Crystal; Symmetry; Case; Theory; Remark; Result
Co; P63/mmc; freestanding (0001) thin film (t = 1.78 nm), 9 atomic layers, 300 K, current along [11-20]; r2SCAN on rescaled PBEsol geometries; not checked against measurements; "ballistic conductance per width 25.3 G₀/nm; ballistic conductance per cross-sectional area 1.09 ×10¹⁵ S/m²; ratio to the bulk's ballistic conductance per area 1.03; ratio to the bulk's conductivity (at the same constant relaxation time) 1.07; share of the ballistic conductance in the majority spin channel 51 %"
IrAl; Pm-3m; freestanding (110) thin film (t = 0.42 nm), 2 atomic layers, 300 K, current along [1-10]; PBEsol + non-self-consistent spin-orbit coupling on rescaled r2SCAN geometries; not checked against measurements; "ballistic conductance per width 6.21 G₀/nm; ballistic conductance per cross-sectional area 1.14 ×10¹⁵ S/m²; ratio to the bulk's ballistic conductance per area 3.71; ratio to the bulk's conductivity (at the same constant relaxation time) 2.48"
Ir; Fm-3m; free-standing 0.68 nm thick (110) film, 5 atomic layers, with 9.5 Cl atoms/nm² adsorbed in an ordered layer on the top face, 300 K, current along [001]; PBEsol on rescaled r2SCAN geometries; "not checked against measurements; functionals differ widely on its moments; the adsorbed atoms are so close that they probably repel and overlap"; "ballistic conductance per width 10.4 G₀/nm; ballistic conductance per cross-sectional area 1.19 ×10¹⁵ S/m²; ratio to the bulk's ballistic conductance per area 0.580; ratio to the bulk's conductivity (at the same constant relaxation time) 0.253; ratio to the clean film's ballistic conductance (along the same crystal direction) 0.790"
Mo; Im-3m; freestanding (111) thin film (t = 0.91 nm), 10 atomic layers, 300 K, current along [10-1]; PBEsol + non-self-consistent spin-orbit coupling on rescaled r2SCAN geometries; not checked against measurements; "ballistic conductance per width (Fermi level shifted by -0.2 eV) 8.22 G₀/nm; ballistic conductance per width (Fermi level shifted by -0.1 eV) 7.24 G₀/nm; ballistic conductance per width (Fermi level shifted by +0.1 eV) 6.61 G₀/nm; ballistic conductance per width (Fermi level shifted by +0.2 eV) 5.72 G₀/nm"
TaAs; I41md; freestanding (112) thin film (t = 1.12 nm), 10 atomic layers, unlike faces with the top one Ta-terminated, 300 K, current along [1-10]; PBEsol on rescaled r2SCAN geometries; "not checked against measurements; functionals differ widely on its moments"; "ballistic conductance per width (Fermi level shifted by -0.2 eV) 2.80 G₀/nm; ballistic conductance per width (Fermi level shifted by -0.1 eV) 4.29 G₀/nm; ballistic conductance per width (Fermi level shifted by +0.1 eV) 2.83 G₀/nm; ballistic conductance per width (Fermi level shifted by +0.2 eV) 2.36 G₀/nm"
ZrN; Fm-3m; free-standing 0.66 nm thick (111) film, 5 atomic layers, both faces Zr-terminated, 300 K, current along [1-21]; r2SCAN meta-GGA; "not checked against measurements; magnetic here, unlike the bulk, perhaps spuriously"; "ballistic conductance per width (Fermi level shifted by -0.2 eV) 4.60 G₀/nm; ballistic conductance per width (Fermi level shifted by -0.1 eV) 5.67 G₀/nm; ballistic conductance per width (Fermi level shifted by +0.1 eV) 3.52 G₀/nm; ballistic conductance per width (Fermi level shifted by +0.2 eV) 3.75 G₀/nm"
RuSi; Pm-3m; free-standing 0.42 nm thick (111) film, 5 atomic layers, both faces Si-terminated, 300 K, current along [10-1]; PBEsol on rescaled r2SCAN geometries; not checked against measurements; "ballistic conductance per width 4.75 G₀/nm; ballistic conductance per cross-sectional area 0.876 ×10¹⁵ S/m²; ratio to the bulk's ballistic conductance per area 1.94; ratio to the bulk's conductivity (at the same constant relaxation time) 1.21"
Nb; Im-3m; freestanding (110) thin film (t = 0.7 nm), 3 atomic layers, 300 K, current along [001]; PBEsol on rescaled r2SCAN geometries; not checked against measurements; "ballistic conductance per width 16.2 G₀/nm; ballistic conductance per cross-sectional area 1.81 ×10¹⁵ S/m²; ratio to the bulk's ballistic conductance per area 0.914; ratio to the bulk's conductivity (at the same constant relaxation time) 0.894"
Rh; Fm-3m; free-standing 0.22 nm thick (111) film, 1 atomic layer, 300 K, current along [1-21]; RPBE on rescaled r2SCAN geometries; not checked against measurements; "ballistic conductance per width 9.19 G₀/nm; ballistic conductance per cross-sectional area 3.20 ×10¹⁵ S/m²; ratio to the bulk's ballistic conductance per area 1.42; ratio to the bulk's conductivity (at the same constant relaxation time) 1.50; share of the ballistic conductance in the majority spin channel 31 %"
RuAl; Pm-3m; freestanding (110) thin film (t = 1.05 nm), 5 atomic layers, 300 K, current along [1-10]; PBEsol on rescaled r2SCAN geometries; "not checked against measurements; functionals differ widely on its moments"; "ballistic conductance per width 12.5 G₀/nm; ballistic conductance per cross-sectional area 0.923 ×10¹⁵ S/m²; ratio to the bulk's ballistic conductance per area 0.673; ratio to the bulk's conductivity (at the same constant relaxation time) 0.518"
RhAl; Pm-3m; freestanding (110) thin film (t = 0.63 nm), 3 atomic layers, 300 K, current along [001]; r2SCAN meta-GGA; not checked against measurements; "ballistic conductance per width (Fermi level shifted by -0.2 eV) 6.06 G₀/nm; ballistic conductance per width (Fermi level shifted by -0.1 eV) 6.59 G₀/nm; ballistic conductance per width (Fermi level shifted by +0.1 eV) 6.87 G₀/nm; ballistic conductance per width (Fermi level shifted by +0.2 eV) 7.02 G₀/nm"
CuAl2; I4/mcm; freestanding (110) thin film (t = 0.57 nm), 5 atomic layers, both faces Al-terminated and cut 1.35 Å above the next Al layer, with 4.9 Cl atoms/nm² adsorbed in an ordered layer on the top face, 300 K, current along [1-1-1]; r2SCAN meta-GGA; not checked against measurements; "ballistic conductance per width (Fermi level shifted by -0.2 eV) 4.75 G₀/nm; ballistic conductance per width (Fermi level shifted by -0.1 eV) 5.38 G₀/nm; ballistic conductance per width (Fermi level shifted by +0.1 eV) 5.16 G₀/nm; ballistic conductance per width (Fermi level shifted by +0.2 eV) 3.95 G₀/nm"
Ta; Im-3m; freestanding (110) thin film (t = 1.87 nm), 8 atomic layers, 300 K, current along [001]; PBEsol on rescaled r2SCAN geometries; not checked against measurements; "ballistic conductance per width (Fermi level shifted by -0.2 eV) 42.8 G₀/nm; ballistic conductance per width (Fermi level shifted by -0.1 eV) 41.7 G₀/nm; ballistic conductance per width (Fermi level shifted by +0.1 eV) 38.8 G₀/nm; ballistic conductance per width (Fermi level shifted by +0.2 eV) 36.3 G₀/nm"
MoP; P-6m2; free-standing 1.12 nm thick (10-10) film, 8 atomic layers, unlike faces with the top one P-terminated, with 9.7 Cl atoms/nm² adsorbed in an ordered layer on the top face, 300 K, current along [1-210]; PBEsol on rescaled r2SCAN geometries; "not checked against measurements; the adsorbed atoms are so close that they probably repel and overlap"; "ballistic conductance per width (Fermi level shifted by -0.2 eV) 8.69 G₀/nm; ballistic conductance per width (Fermi level shifted by -0.1 eV) 8.07 G₀/nm; ballistic conductance per width (Fermi level shifted by +0.1 eV) 8.00 G₀/nm; ballistic conductance per width (Fermi level shifted by +0.2 eV) 8.27 G₀/nm"
Al3Sc; Pm-3m; freestanding (111) thin film (t = 0.71 nm), 3 atomic layers, 300 K, current along [1-21]; r2SCAN meta-GGA; "not checked against measurements; very sensitive to the Fermi level"; "ballistic conductance per width 2.99 G₀/nm; ballistic conductance per cross-sectional area 0.327 ×10¹⁵ S/m²; ratio to the bulk's ballistic conductance per area 0.581; ratio to the bulk's conductivity (at the same constant relaxation time) 0.252"
CoSi; P213; freestanding (100) thin film (t = 1.1 nm), 20 atomic layers, both faces Co/Si-terminated and cut 0.87 Å above the next Co/Si layer, with 5.2 O atoms/nm² adsorbed in an ordered layer on the top face, 300 K, current along the more conductive in-plane <100> axis; RPBE on rescaled r2SCAN geometries; "not checked against measurements; another spin state competes"; "ballistic conductance per width 3.07 G₀/nm; ballistic conductance per cross-sectional area 0.213 ×10¹⁵ S/m²; ratio to the bulk's ballistic conductance per area 2.83; ratio to the bulk's conductivity (at the same constant relaxation time) 2.10; share of the ballistic conductance in the majority spin channel 59 %"
NiAl; Pm-3m; freestanding (111) thin film (t = 3.06 nm), 37 atomic layers, both faces Al-terminated, 300 K, current along [10-1]; RPBE on rescaled r2SCAN geometries; not checked against measurements; "ballistic conductance per width 28.6 G₀/nm; ballistic conductance per cross-sectional area 0.711 ×10¹⁵ S/m²; ratio to the bulk's ballistic conductance per area 0.713; ratio to the bulk's conductivity (at the same constant relaxation time) 0.599"
MoSi2; I4/mmm; free-standing 0.78 nm thick (001) film, 6 atomic layers, both faces Si-terminated and cut 1.29 Å above the next Mo layer, with 9.7 Cl atoms/nm² adsorbed in an ordered layer on the top face, 300 K, current along [110]; r2SCAN meta-GGA; "not checked against measurements; the adsorbed atoms are so close that they probably repel and overlap"; "ballistic conductance per width 5.15 G₀/nm; ballistic conductance per cross-sectional area 0.511 ×10¹⁵ S/m²; ratio to the bulk's ballistic conductance per area 4.54; ratio to the bulk's conductivity (at the same constant relaxation time) 3.19"
NiSi; Pnma; freestanding (010) thin film (t = 0.67 nm), 4 atomic layers, with 3.5 N atoms/nm² adsorbed in an ordered layer on the top face, 300 K, current along [100]; PBEsol on rescaled r2SCAN geometries; not checked against measurements; "ballistic conductance per width 3.78 G₀/nm; ballistic conductance per cross-sectional area 0.439 ×10¹⁵ S/m²; ratio to the bulk's ballistic conductance per area 0.671; ratio to the bulk's conductivity (at the same constant relaxation time) 0.378; ratio to the clean film's ballistic conductance (along the same crystal direction) 0.637"
Os; P63/mmc; freestanding (0001) thin film (t = 1.51 nm), 7 atomic layers, 300 K, current along [1-100]; r2SCAN meta-GGA; not checked against measurements; "ballistic conductance per width (Fermi level shifted by -0.2 eV) 25.2 G₀/nm; ballistic conductance per width (Fermi level shifted by -0.1 eV) 25.2 G₀/nm; ballistic conductance per width (Fermi level shifted by +0.1 eV) 26.7 G₀/nm; ballistic conductance per width (Fermi level shifted by +0.2 eV) 26.5 G₀/nm"
Cu; Fm-3m; free-standing 3.1 nm thick (111) film, 15 atomic layers, 300 K, current along [10-1]; RPBE on rescaled r2SCAN geometries; not checked against measurements; "ballistic conductance per width 45.5 G₀/nm; ballistic conductance per cross-sectional area 1.11 ×10¹⁵ S/m²; ratio to the bulk's ballistic conductance per area 0.991; ratio to the bulk's conductivity (at the same constant relaxation time) 0.938"
Pt; Fm-3m; freestanding (111) thin film (t = 1.81 nm), 8 atomic layers, 300 K, current along [10-1]; PBEsol + non-self-consistent spin-orbit coupling; not checked against measurements; "ballistic conductance per width (Fermi level shifted by -0.2 eV) 38.9 G₀/nm; ballistic conductance per width (Fermi level shifted by -0.1 eV) 38.4 G₀/nm; ballistic conductance per width (Fermi level shifted by +0.1 eV) 32.5 G₀/nm; ballistic conductance per width (Fermi level shifted by +0.2 eV) 29.1 G₀/nm"
Ru; P63/mmc; freestanding (0001) thin film (t = 2.99 nm), 14 atomic layers, with 7.9 O atoms/nm² adsorbed in an ordered layer on the top face, 300 K, current along [1-100]; PBEsol on rescaled r2SCAN geometries; "not checked against measurements; a slightly lower magnetic state may exist"; "ballistic conductance per width 51.6 G₀/nm; ballistic conductance per cross-sectional area 1.35 ×10¹⁵ S/m²; ratio to the bulk's ballistic conductance per area 0.951; ratio to the bulk's conductivity (at the same constant relaxation time) 0.744; ratio to the clean film's ballistic conductance (along the same crystal direction) 0.911"
WSi2; I4/mmm; free-standing 1.78 nm thick (101) film, 18 atomic layers, both faces Si-terminated and cut 0.99 Å above the next W layer, 300 K, current along [1-1-1]; RPBE on rescaled r2SCAN geometries; not checked against measurements; "ballistic conductance per width 7.79 G₀/nm; ballistic conductance per cross-sectional area 0.335 ×10¹⁵ S/m²; ratio to the bulk's ballistic conductance per area 2.10; ratio to the bulk's conductivity (at the same constant relaxation time) 0.909"
Al3Ti; I4/mmm; free-standing 0.46 nm thick (112) film, D022 structure, 2 atomic layers, 300 K, current along [11-1]; r2SCAN meta-GGA; "not checked against measurements; magnetic here, unlike the bulk, perhaps spuriously; functionals differ widely on its moments"; "ballistic conductance per width 2.22 G₀/nm; ballistic conductance per cross-sectional area 0.377 ×10¹⁵ S/m²; ratio to the bulk's ballistic conductance per area 0.731; ratio to the bulk's conductivity (at the same constant relaxation time) 0.588; share of the ballistic conductance in the better-conducting spin channel 50 %"
Mo3Al; Pm-3n; freestanding (100) thin film (t = 0.43 nm), 3 atomic layers, both faces Al/Mo-terminated, 300 K, current along the more conductive in-plane <100> axis; RPBE on rescaled r2SCAN geometries; "not checked against measurements; functionals differ widely on its moments"; "ballistic conductance per width 4.98 G₀/nm; ballistic conductance per cross-sectional area 0.884 ×10¹⁵ S/m²; ratio to the bulk's ballistic conductance per area 1.57; ratio to the bulk's conductivity (at the same constant relaxation time) 1.30"
TiN; Fm-3m; freestanding (100) thin film (t = 0.64 nm), 3 atomic layers, with 5.6 Cl atoms/nm² adsorbed in an ordered layer on the top face, 300 K, current along [001]; r2SCAN meta-GGA; not checked against measurements; "ballistic conductance per width 6.85 G₀/nm; ballistic conductance per cross-sectional area 0.835 ×10¹⁵ S/m²; ratio to the bulk's ballistic conductance per area 0.742; ratio to the bulk's conductivity (at the same constant relaxation time) 0.615; ratio to the clean film's ballistic conductance (along the same crystal direction) 0.780"
W; Im-3m; freestanding (110) thin film (t = 2.24 nm), 10 atomic layers, 300 K, current along [001]; PBEsol + non-self-consistent spin-orbit coupling on rescaled r2SCAN geometries; not checked against measurements; "ballistic conductance per width 28.2 G₀/nm; ballistic conductance per cross-sectional area 0.978 ×10¹⁵ S/m²; ratio to the bulk's ballistic conductance per area 1.10; ratio to the bulk's conductivity (at the same constant relaxation time) 0.949"
NbSi2; P6222; freestanding (0001) thin film (t = 0.66 nm), 3 atomic layers, 300 K, current along [10-10]; RPBE on rescaled r2SCAN geometries; not checked against measurements; "ballistic conductance per width 4.74 G₀/nm; ballistic conductance per cross-sectional area 0.553 ×10¹⁵ S/m²; ratio to the bulk's ballistic conductance per area 1.62; ratio to the bulk's conductivity (at the same constant relaxation time) 1.34"
TiSi2; Fddd; freestanding (111) thin film (t = 0.87 nm), with a the shortest axis and c the longest, 14 atomic layers, both faces Si-terminated and cut 0.28 Å above the next Si layer, 300 K, current along [10-1]; r2SCAN meta-GGA; "not checked against measurements; partly reconstructed from the ideal cut"; "ballistic conductance per width 4.55 G₀/nm; ballistic conductance per cross-sectional area 0.406 ×10¹⁵ S/m²; ratio to the bulk's ballistic conductance per area 0.698; ratio to the bulk's conductivity (at the same constant relaxation time) 0.377"
CoSi2; Fm-3m; freestanding (111) thin film (t = 1.84 nm), 18 atomic layers, both faces Si-terminated and cut 0.77 Å above the next Co layer, 300 K, current along [10-1]; RPBE on rescaled r2SCAN geometries; not checked against measurements; "ballistic conductance per width (Fermi level shifted by -0.2 eV) 19.1 G₀/nm; ballistic conductance per width (Fermi level shifted by -0.1 eV) 19.6 G₀/nm; ballistic conductance per width (Fermi level shifted by +0.1 eV) 17.8 G₀/nm; ballistic conductance per width (Fermi level shifted by +0.2 eV) 14.8 G₀/nm"
Au; Fm-3m; freestanding (100) thin film (t = 1.86 nm), 9 atomic layers, 300 K, current along [011]; RPBE on rescaled r2SCAN geometries; not checked against measurements; "ballistic conductance per width 20.6 G₀/nm; ballistic conductance per cross-sectional area 0.846 ×10¹⁵ S/m²; ratio to the bulk's ballistic conductance per area 0.969; ratio to the bulk's conductivity (at the same constant relaxation time) 0.911"